DFT (PBE) predicts that ordered Hg0.75Zn0.25Te (space group P-4m2) (biaxially strained by +2.4% in the (001) plane) has a volume of 35 Å³/atom.